First-principles data

triclinic Mo3InMgLiO12 [P-1], (001) facet, terminated by 3 O over In by DFT-r2SCAN → scalar surface stress ½ Tr f (positive if tensile) -0.2 N/m
MgY2Se4 spinel, interstitial yttrium by DFT-HSE06 (remark: further charges may be stable) → (+2/+3) thermodynamic transition level above the valence band edge 1.67 eV, (+2/+3) thermodynamic transition level below the conduction band edge 0.50 eV, (+1/+2) thermodynamic transition level above the valence band edge 2.11 eV, (+1/+2) thermodynamic transition level below the conduction band edge 0.05 eV, (0/+1) thermodynamic transition level above the valence band edge 2.13 eV, (0/+1) thermodynamic transition level below the conduction band edge 0.04 eV
rhombohedral calcium nitride Ca3N2 [R-3c], (10-11) facet, terminated by Ca over N, Ca and N, from the bulk band edges by DFT-HSE06 → EA 1.66 eV
orthorhombic cesium sodium titanium oxide CsNaTiO3 [Cmcm], titanium on the sodium site by r2SCAN with HSE06 band edges → zero-phonon line energy E_ZPL for capture of a hole by the defect with charge +2 3.11 eV, dFC (hole capture, initial charge state +2) 1.25 eV, ⟨ħω⟩ (h⁺ capture, initial q = +2) 68 meV, lower bound on the HR factor for hole capture at charge +2 18.3, classical barrier ΔEb for non-radiative hole capture in the +2 charge state 0.69 eV, luminescence band maximum for radiative capture of a hole by the defect with charge +2 1.86 eV
ZnInGaO4 [R3m], N on O's site, site 3a at 0 0 0.1 by r2SCAN with HSE06 band edges → 300 K emission peak width (FWHM) for capture of a VBM hole by the -1 charge state 0.55 eV
alpha-Al2O3 [R-3c], complex of a fluorine atom occupying an oxygen lattice site and the aluminum vacancy by PBE0 (remark: the host may rearrange around F_O–v_Al(+1); v_Al can rearrange into a lower defect) → binding energy of the complex (F_O^+1 + V_Al^0 -> (F_O-V_Al)^+1, positive if bound) 1.17 eV
tetragonal silver gallium aluminum selenide Ag2GaAlSe4 [I-4], (101) facet, terminated by Ag over Se, Ag, Se and Ga, from the bulk band edges by DFT-HSE06 → EA 4.02 eV
tetragonal Fe-Mn-Al compound Fe2MnAl [I4mm], dilute Ba dopant by DFT-r2SCAN (remark: it replaces Al; with a chemical potential of -0.63 eV for the replaced atom) → enthalpy of dissolution of the solute from its elemental form 5.21 eV
Tb2Ni2Sn [P4/mbm], (110) surface, ending in half a plane of Tb over Ni by DFT-r2SCAN → electron work function 3.40 eV
Mg2Rh5ZnB2 [P4/mbm], neutral Rh vacancy, site 8j at 0.07 0.22 0.5, Rh-rich by DFT-r2SCAN → defect formation energy 2.08 eV
NdRh2B2C [I4/mmm], (001) surface, ending in NdC over B by DFT-r2SCAN → electron work function 3.13 eV
orthorhombic Ba2SiO4, silicon vacancy by r2SCAN with HSE06 band edges (remark: further charges may be stable) → number of unpaired electrons in the +3 charge state 1, number of unpaired electrons in the +2 charge state 0.00, number of unpaired electrons in the +1 charge state 1, number of unpaired electrons in the 0 charge state 0.00, number of unpaired electrons in the -2 charge state 0.00, number of unpaired electrons in the -3 charge state 1